Simulation summary

ilmenite-type magnesium metagermanate (R3̄), (101̄0) in-plane biaxial strain of +3%, no out-of-plane cell relaxation | rigid-ion Morse (force field) | energy relative to the unstrained cell 21.73 meV/atom | mean in-plane stress, positive in tension 10.69 GPa
HfAg₅ (P4/mmm) | PET-OMat-S (machine-learned potential) | formation energy 0.01 eV/atom
BaPt₃ (R3̄m) | HSE06 hybrid DFT | lowest optical phonon at the zone centre (negative if imaginary) 17.74 cm⁻¹
NbSi (Cmcm) | r2SCAN+SOC | density of states within about 0.2 eV of the Fermi level 0.508 states/eV per atom | mean Fermi velocity 5.455 10⁵ m/s
HfCu₃S₄ (P4̄3m) | r2SCAN meta-GGA | density 4.874 g/cm³ | mean distance to the nearest neighbour 2.381 Å | lattice constant a 5.534 Å | mean distance from the Cu site to its 4 nearest neighbours 2.389 Å
CdSc₃N (Pm3̄m) | TM | formation energy -1.03 eV/atom
CdSbP (C2) | r2SCAN meta-GGA | hole mass (harmonic mean over directions) 0.188 m_e
SrZn₂Y (Fm3̄m) | GGA-PBEsol | bulk modulus 46 GPa
Ac₄N₂Te₃ (C2/m) | TASK | electron effective mass 0.49 m_e
CaY₂Zn₂Au (I4mm) | MACE-MPA-0 (machine-learned potential) | elastic constant C44 29.74 GPa | Poisson's ratio (Hill average) 0.263 | longitudinal speed of sound in a polycrystal 3.660 km/s | transverse speed of sound in a polycrystal 2.077 km/s | elastic Debye temperature 239.5 K
AuCu₂Al (Pmmm) | GGA-PBEsol | theoretical band gap 0.00 eV
Ti₃NbPt₂ (P4/mmm) | GAM | volume 16.4 Å³/atom
NaO₂Cl (C2/c) | MACE-MPA-0 (machine-learned potential) | volume 15.9 Å³/atom
RbVBr₆ (C2/m), in the CsVBr₆ lattice | r2SCAN meta-GGA | lowest optical phonon at the zone centre (negative if imaginary) 24.64 cm⁻¹
MgLaAgP₂ (Cm) | r2SCAN meta-GGA | theoretical band gap 1.01 eV
Sc2Pd3Pt (R-3m) | GGA-PBEsol | bulk modulus 166 GPa
TaMoS₃Te (P3m1), -2% (0001) biaxial strain | r2SCAN+D3(BJ) | spin polarisation near the Fermi level -65.55 % | mean in-plane stress, positive in tension -3.818 GPa
Ba2SbZnN (P4/mmm) | HSE06 hybrid DFT (remark: doubtful: it includes the strain energy of another functional's geometry) | formation energy -0.30 eV/atom
MnAl₂Te₄ (I4̄2m), +1.12% shear deformation between [001] and [110] | HSE06 hybrid DFT | mean distance to the nearest neighbour 2.656 Å | shortest distance from Te to its first shell of neighbours 2.640 Å | longest distance from Te to its first shell of neighbours 2.760 Å
NbWGe₂Si₂ (P4mm) | WC | density of states within about 0.2 eV of the Fermi level 0.262 states/eV per atom
MgScPtZn (F4̄3m) | PET-MAD-S 1.6 (machine-learned potential) | bulk modulus 97 GPa
Zr₂Ir₃Cd₂ (R3̄m), +2.4% uniaxial deformation along [11̄00] | GGA-PBEsol | lowest optical phonon at the zone centre (negative if imaginary) 67.56 cm⁻¹
Al₃PAs₂ (I4̄m2), -1% (001) biaxial strain | r2SCAN meta-GGA | theoretical smallest direct gap 2.192 eV
Cd₂Hg₂ZnS₅ (R3m), -1.5% (0001) biaxial strain | GGA-PBEsol (remark: without LO-TO splitting) | highest zone-center phonon 327 cm-1